Calculated properties

| crystal | symmetry | system | theory | remark | result |
|---|---|---|---|---|---|
| O vacancy in the vicinity of the a-SiO2/a-HfO2 interface | - | 0.3 Å into the amorphous SiO2 from interface 2, total charge +1, reaction: H in the O vacancy → the vacancy + H on a nearby anion | HISS | one path at one site in one model; not checked against measurements | Ea (forward) 2.57 eV; reverse activation energy 0.10 eV; energy difference between final and initial states, E_f − Ei 2.47 eV |
| slab of Si(110) whose top-layer atoms are each capped with one H | - | etch step (*Si)(*SiH)2SiBr + HBr(g) → (*SiH)2SiBr2 + *SiH (HBr breaking the Si-Si back bond), simulation cell of 1.25 nm² | HSE06-D3(BJ)//r2SCAN+rVV10 | its k-points omit Γ, so the gap may be too wide | calculated E_gap (thin slab, incl. surface states, before reaction) 2.51 eV; highest occupied orbital energy of the initial slab on the absolute vacuum scale -5.71 eV; vacuum-referenced lowest unoccupied eigenvalue of the slab prior to the step -3.20 eV; calculated electronic gap of the thin slab model at the TS geometry, counting surface states 1.99 eV; calculated gap between the highest occupied and lowest unoccupied levels of the thin slab with adsorbed products, including surface states 2.54 eV |
| amorphous In-Ga-Zn oxide (In:Ga:Zn = 3:1:1) | - | In atom (bonded to 4 O; 3.18 Å from the defect) at interstitial H (charge +1; as a hydroxyl; nearest metals In at 2.6 Å, Ga at 2.7 Å, In at 2.7 Å, In at 2.9 Å and In at 3.0 Å) | DFT (r2SCAN) | not checked against measurements; a learned potential made the glass; without the cell's charged background, about 0.2 eV higher per unit of positive charge; with the core hole its sign may differ | initial-state In 1s core-level shift (CLS) from the mean In binding energy in the defect-free film 0.17 eV; In 1s binding energy shift in the initial-state approximation, relative to the same atom without the defect 0.24 eV |
| WC | P-6m2 | substitutional Sb impurity at the C site | DFT (r2SCAN) | not checked against measurements | defect formation energy of dissolved Sb, carbon chemical potential from diamond, Sb from its bulk 8.96 eV |
| baddeleyite (ZrO2) | - | substitutional Be impurity at the Zr site, charge -1, spin 1/2, about C1 symmetry, nucleus: Zr with 7 O at 2.03 to 2.29 Å, 4.25 Å from the atom with the most spin | DD-PBE0 on HSE06 geometries | this charge is never the stable one; the isotropic part is numerically unsure by about 3 MHz; the isotropic part lacks core polarization | ⁹¹Zr Fermi contact term A_iso -25.6 MHz |
| amorphous SiO2 bearing 4.1 silicon-bound CH3 groups per square nanometer | - | C atom (in a molecule with no bond to the surface; bonded to 3 H and N; one of 4 alike) of intact adsorbed Zr(NEtMe)4, adsorbate coverage of 0.69 per nm² | r2SCAN ΔSCF on r2SCAN+rVV10 geometries | not checked against measurements; one small patch, and a learned potential made the glass | carbon 1s core-level binding-energy shift relative to gas-phase TEMAZ C bonded to 3 H and N, averaged over 4 atoms -0.71 eV; initial-state part of the C 1s shift (relative to C bonded to 3 H and N in gaseous Zr(NEtMe)4, a mean over 4 such atoms) -0.25 eV; final-state (screening) part of the C 1s shift (relative to C bonded to 3 H and N in gaseous Zr(NEtMe)4, a mean over 4 such atoms) -0.46 eV |
| zinc-blende ZnS | F-43m | substitutional P impurity at the S site, N↑ − N↓ equivalent to 0 μB at q = +3 and 1 μB at q = +2 | DFT (r2SCAN) | it has rearranged away from the named sites; one charge is never the lowest (negative U); one vibration describes it poorly; one charge would lose its carrier to a band; from an extrapolated curve; such barriers missed their lab check, and real ones can be far lower | ΔEb for electron capture, q = +3 (classical, from potential energy curves along the configuration coordinate) 0.44 eV; Marcus-theory energy barrier to electron capture, initial charge +3 0.30 eV; activation barrier for capture of a hole at charge +2, Marcus model 0.75 eV |
| HF2⁻-mediated Si–N bond breaking in the Si(OH)3-NH2 cluster model of silicon nitride in water | - | no further explicit solvent waters, etchant at 1 M, associative pathway | DLPNO-CCSD(T)/CBS//B3LYP-D4 plus ωB97M-V/SMD solvation | this method missed its lab check; the change with temperature is unreliable; with so few waters the barrier may be far off; ωB97M-V's Si-N barriers are far below those from measured etch rates | common logarithm of the transition-state theory (TST) rate per bond per second in 1 molar etchant at 80 °C 5.7 |
| gaseous WCl5(NEt2) | - | name: pentachloro(diethylamido)tungsten | PBE0-D3(BJ)//ωB97X-D3(BJ) | not checked against measurements | vertical ionization energy 9.26 eV; vertical electron affinity EA_v 3.36 eV; adiabatic electron affinity 3.56 eV; vertical detachment energy (VDE) of the anion 3.70 eV |
| monoclinic P21/c ZrO2 co-doped with Al (3.12%) and V (3.12%) on the cation sublattice | - | zero external stress, random alloy modelled by one Zr30AlVO64 SQS | DFT (LDA) | not checked against measurements | one third of the trace of the optical dielectric tensor 5.40 |
| gaseous InF2 | - | name: indium difluoride | binary-encounter-Bethe (BEB) theory on G0W0 levels//ωB97X-D3(BJ) | this method missed its lab check | σ_max (total electron-impact ionization) 6.67 Å² |
| amorphous GaZnO_x (Ga/Zn = 1/1) | - | O atom (bonded to 2 Ga and 1 Zn; 3.65 Å from the defect) at interstitial H (charge -1; as H on metal; nearest metals Ga at 1.5 Å, Zn at 2.1 Å, Ga at 2.7 Å, Zn at 2.9 Å and Ga at 3.1 Å) | HSE06 on r2SCAN geometries | such values missed their lab check; a learned potential made the glass; usually not the lowest form at this charge | oxygen-17 quadrupolar coupling C_Q 5.48 MHz |
| CdTe | - | substitutional F impurity at the Te site, C2v-symmetric defect, net charge +1 | HSE06 at r2SCAN's lattice | - | ⟨d(F–Cd)⟩ (defect F, 2 neighbors, 64-site cell, 1 k-point) 2.217 angstrom |
| the reaction CH3CH2I* → CH2CH2I* + H* on Rh(111) precovered with 9.9 CO per nm² | - | 1.01 nm² cell | r2SCAN+rVV10//rev-vdW-DF2 | the same calculation in rev-vdW-DF2 missed its lab check on clean surfaces' barriers; the slab's lower magnetic state isn't used | activation energy (Ea) relative to the adsorbed reactant state 1.26 eV; activation energy of the reverse reaction from the separately adsorbed products 0.53 eV; transition-state energy referenced to the vapour-phase reactant 0.08 eV; coverage-induced shift of the transition-state energy from its clean-surface value, both relative to the gas phase 1.44 eV |
| glassy Sc2O3 | - | one H2 molecule, at one cell's bottleneck, in a ring of 3 Sc and 3 O atoms, centred 1.83 Å from the nearest atom of the undisturbed glass, closest contact H to O 1.87 Å | r2SCAN+rVV10 | a learned potential made the glass; bonds of the glass change; for the intact gas, which may also react with the glass | length of the diffusive jump over the energy barrier 3.0 angstrom; net displacement of the most displaced host atom in the barrier-crossing event 0.2 angstrom; barrier height of that single hop above the higher of its two minima, at coarser numerical settings 1.04 eV; single-hop migration barrier from the deeper site (coarser settings) 1.30 eV |
| zinc-blende Ge0.5Si0.5 | F-43m | substitutional Rh impurity at the Ge site, ordered model, charge q = 0, spin moment 1 μB per defect, n_def = 1×10²⁰ cm⁻³ | PBEsol (partly with r2SCAN force constants) + T-matrix and Boltzmann transport | the same calculation in r2SCAN missed its lab check; leaves out scattering by the defect's spin or reorientation; rough, as its electronic state depends on the k-points; the real, disordered material conducts heat much less well | κph at T = 200 K 41.8 W/(m·K); κph at T = 400 K 26.4 W/(m·K); κph at T = 600 K 20.1 W/(m·K) |
| substitutional Ge at the Si site near the interface between SiO2 and the polar faces of 4H-SiC | - | 1.1 Å into the amorphous SiO2 from interface 2, the C face, (000-1), of 4H-SiC against SiO2, at a site bonded to 1 C + 3 O | hybrid DFT (HSE06) | one site in one model | total spin moment in charge state 0 0.00 μB; shortest interatomic distance from the Ge atom to a bonded neighbour, O, charge state 0 1.720 angstrom; Q(Ge) from IAO analysis, charge state 0 1.49 e |
| substitutional Cl at the O site in a-InGaZnO with In:Ga:Zn = 1:1:4 | - | O site with Ga–O = 1.84 Å, Zn–O = 1.99, 2.25 Å and In–O = 2.18 Å before defect formation | HISS | a learned potential made the glass; not checked against measurements; one site in one model | Fermi level, counted upwards from the conduction band minimum, at which the ion takes two electrons and parts into a neutral O vacancy and a distant ion (charge +1) -0.06 eV |
| hydroxylated wurtzite ZnO(10-10) slab with surface densities of 3.0 terminal OH, 3.0 bridging OH and 3.0 H2O per nm² | - | surface O atom (bonded to H and Zn, and to Ga of the adsorbate; donating an H bond to O; level with the adsorbate-free surface's top heavy atom) beside the adsorbed product of the step O-H* + GaMe3 → O-GaMe2* + CH4, adsorbate coverage of 0.75 per nm² | HSE06 ΔSCF on r2SCAN+rVV10 geometries | its lab check passed, but had no case like this; the product may have lower forms | EB(O 1s) (adsorbate-free surface E_vac = 0, calibrated to one experimental line) 535.96 eV; binding energy offset of the oxygen 1s photoemission peak from the substrate's own peak 1.01 eV |
| amorphous In-Ga oxide (In:Ga = 1:1) | - | O atom (bonded to 1 In and 2 Ga; to 2 In and 2 Ga without the defect; 3.49 Å from the defect) at an O vacancy (charge +2; the missing O was bonded to 1 In and 2 Ga; nearest metals Ga at 1.8 Å, In at 1.9 Å, Ga at 2.9 Å, Ga at 3.2 Å and In at 3.7 Å) | DFT (r2SCAN) | such values missed their lab check; a learned potential made the glass | oxygen-17 quadrupolar coupling C_Q 5.83 MHz; electric field gradient asymmetry parameter 0.76 |
| a (111) superlattice of perovskite CaTiO3 and CaZrO3 | - | 2 and 2 cation planes in turn, stress-free, space group Pc, pseudocubic axes a ≤ b ≤ c, single domain at 0 K and fixed strain | DFT (PBEsol) | the same calculation in r2SCAN+rVV10 missed its lab check; r2SCAN+rVV10 overestimates undoped CaTiO3's permittivity | dielectric constant κ normal to the layers, averaged over the field range ±1 MV/cm 75.3; induced polarisation at 1 MV/cm normal to the layers, in the stiffer sense 6.52 μC/cm2; dielectric energy density at 1 MV/cm normal to the layers, stiffer field direction 3.22 J/cm³; field-induced polarization under 1 MV/cm applied normal to the layers, in the softer field sense 6.63 μC/cm2; energy density stored under 1 MV/cm along the superlattice normal, softer sense 3.29 J/cm³ |
| theta-Al2O3 | - | substitutional F impurity at the O site next to a substitutional N impurity at the O site, charge +1, spin 1/2, on the O site with 3 Al at a mean 1.83 Å and the O site with 3 Al at a mean 1.79 Å, about C1 symmetry, nucleus: O with 3 Al at 1.76 to 1.89 Å, 2.72 Å from the atom with the most spin | PBEsol on HSE06 geometries | - | ¹⁷O A_iso -1.24 MHz; A_dip(¹⁷O) (A∥ = A_iso + 2A_dip) -3.80 MHz; eQV_zz/h at the ¹⁷O nucleus 3.00 MHz; net unpaired spin inside the atomic Voronoi polyhedron 0.021 electrons |
| single Co adatom on the Ta_0.75Pd_0.25 top layer of Ta(110) | - | - | DFT (PBEsol) | the same calculation in r2SCAN+rVV10 missed its lab check on metal adatoms; functionals disagree on its spin; the added element's arrangement is assumed | E_ads (vs. isolated atom, negative = bound) -5.120 eV |
| a Si vacancy near the interface of SiO2 on Si0.75Ge0.25(110) strained to Si | - | 8.7 Å into the Si0.75Ge0.25 from interface 1, at a site bonded to 3 Ge + 1 Si | hybrid DFT (HSE06) | one site in one model; this method missed its lab check | effective Hubbard correlation energy U of the defect at charge -1 0.27 eV; effective Hubbard correlation energy U of the defect at charge -2 0.34 eV |